## bcc iron in Im-3m, #229
r²SCAN, harmonic results
DFT (r2SCAN) frequency of the lowest-lying period-doubling lattice mode (imaginary taken as negative): 156 cm-1
frequency of the leading phonon instability in r²SCAN (negative, 0 if no mode is unstable): 0 cm-1
upper limit of the r2SCAN phonon spectrum: 295 cm-1
average phonon frequency ⟨ω⟩ calculated with r2SCAN: 213 cm-1
high-to-low edge ratio of the lowest-lying vibrational band gap at the r2SCAN level (1 if no gap opens): 1
zero-point energy (r2SCAN): 39.5 meV/atom